Computed values

Ga3O3(AsO4) (space group R3m), (01-11)-oriented surface; r2SCAN meta-GGA (remark: may be polar); surface energy per unit area: 1.42 J/m2
MgB9N (space group R-3m), (0001) surface; r2SCAN meta-GGA; surface energy per unit area: 2.89 J/m2
lead titanium oxide (PbTi2O6) (space group C2/m), (001)-oriented surface; r2SCAN+rVV10; surface energy per unit area: 1.23 J/m2
(11-1)-oriented Hg12Cd11BO24 surface (space group C2/m); r2SCAN meta-GGA; surface energy per unit area: 0.15 J/m2
Mn4Fe3Al2 (space group P-1), (2-12) surface; r2SCAN meta-GGA; surface energy per unit area: 1.90 J/m2
(01-18)-oriented 3R-NbS2 surface; r2SCAN+D4; surface energy per unit area: 0.60 J/m2
WRu3 intermetallic (space group P63/mmc), (0001)-oriented surface; r2SCAN meta-GGA; surface energy per unit area: 2.59 J/m2
stetindite (CeSiO4), (310)-oriented surface; r2SCAN meta-GGA; surface energy per unit area: 0.96 J/m2
zirconium arsenide (Zr3As) (space group P42/n), (110)-oriented surface; r2SCAN meta-GGA; surface energy per unit area: 1.67 J/m2
Hf2Pt3 intermetallic (space group I4/mmm), (110)-oriented surface; r2SCAN+rVV10; surface energy per unit area: 1.96 J/m2
(001)-oriented In31MoTe16Se32 surface (space group Cm); r2SCAN+rVV10 (remark: may be polar); surface energy per unit area: 0.45 J/m2
ErNiIr intermetallic (space group Imma), (121)-oriented surface, spin polarization neglected; r2SCAN meta-GGA; surface energy per unit area: 2.00 J/m2
HfPtZn intermetallic (space group Cmcm), (021)-oriented surface; DFT (PBEsol); surface energy per unit area: 1.96 J/m2
(01-12)-oriented Hf6ON surface (space group R-3); r2SCAN meta-GGA; surface energy per unit area: 2.22 J/m2
(22-1)-oriented CaMg15Te8S8 surface (space group C2); r2SCAN meta-GGA; surface energy per unit area: 0.49 J/m2
RuGa2 intermetallic (space group Fddd), (111)-oriented surface; r2SCAN meta-GGA; surface energy per unit area: 1.71 J/m2
(11-22)-oriented SrAs2O6 surface (space group P-31m); r2SCAN meta-GGA; surface energy per unit area: 0.79 J/m2
(121)-oriented Pt7Sn(SO4)8 surface (space group P-1); r2SCAN meta-GGA (remark: perhaps lowered by a distortion); surface energy per unit area: 0.52 J/m2
Ag4ZnGa intermetallic (space group Pnma), (102)-oriented surface; RPBE; surface energy per unit area: 0.63 J/m2
(010)-oriented BaTeS3 surface (space group Pnma); r2SCAN+rVV10; surface energy per unit area: 0.40 J/m2
InAlN2 (space group Pmc21), (010) surface; r2SCAN meta-GGA; surface energy per unit area: 1.71 J/m2
(10-17)-oriented MgZr(BO3)2 surface (space group R-3); r2SCAN meta-GGA; surface energy per unit area: 0.94 J/m2
aluminum arsenide (AlAs), (110)-oriented surface; r2SCAN+rVV10; surface energy per unit area: 0.99 J/m2
Gd2Os (space group Pnma), (010) surface; r2SCAN+rVV10; surface energy per unit area: 1.23 J/m2